Simulation summary

Crystal & Space group & Functional & Result \\
\hline
GdWN3 & P21/m & r2SCAN shifted to the HSE06 gap & static index of refraction (electronic only) 2.55; high-frequency dielectric constant ε∞ 6.52; real part of the complex refractive index at 589 nm 2.72; static electronic birefringence 0.130; birefringence Δn at 589 nm 0.162; Abbe number 11 \\
C9H16N2O4S & P21 & r2SCAN+rVV10 shifted to the HSE06 gap & static index of refraction (electronic only) 1.64; high-frequency dielectric constant ε∞ 2.70; real part of the complex refractive index at 589 nm 1.66; static electronic birefringence 0.080; birefringence Δn at 589 nm 0.086; Abbe number 59 \\
Rb2CeBr6 & P21/c & r2SCAN+rVV10 shifted to the HSE06 gap & static index of refraction (electronic only) 1.87; high-frequency dielectric constant ε∞ 3.52; real part of the complex refractive index at 589 nm 1.98; static electronic birefringence 0.006; birefringence Δn at 589 nm 0.007; energy at which direct absorption first reaches 1 per micrometre 2.91 eV \\
LiCuPuSe3 & Cmcm & r2SCAN shifted to the HSE06 gap & static index of refraction (electronic only) 3.37; high-frequency dielectric constant ε∞ 11.4; real part of the complex refractive index at 589 nm 2.31; static electronic birefringence 0.925; birefringence Δn at 589 nm 1.923; energy at which direct absorption first reaches 1 per micrometre 0.94 eV \\
InGeAsS & P3m1 & r2SCAN+rVV10 shifted to the HSE06 gap & static index of refraction (electronic only) 3.08; high-frequency dielectric constant ε∞ 9.51; real part of the complex refractive index at 589 nm 3.86; static electronic birefringence 0.028; birefringence Δn at 589 nm 0.135; energy at which direct absorption first reaches 1 per micrometre 1.25 eV \\
Cs3Ag2PuCl8 & C2/m & r2SCAN+rVV10 shifted to the HSE06 gap & static index of refraction (electronic only) 1.66; high-frequency dielectric constant ε∞ 2.76; real part of the complex refractive index at 589 nm 1.68; static electronic birefringence 0.038; birefringence Δn at 589 nm 0.040; Abbe number 43 \\
Cs6Cl5F & C2/m & r2SCAN+rVV10 shifted to the HSE06 gap & static index of refraction (electronic only) 1.58; high-frequency dielectric constant ε∞ 2.50; real part of the complex refractive index at 589 nm 1.60; static electronic birefringence 0.001; birefringence Δn at 589 nm 0.001; Abbe number 50 \\
CsPmCr2O8 & P-3m1 & r2SCAN shifted to the HSE06 gap & static index of refraction (electronic only) 1.85; high-frequency dielectric constant ε∞ 3.43; real part of the complex refractive index at 589 nm 1.92; static electronic birefringence 0.029; birefringence Δn at 589 nm 0.025; Abbe number 17 \\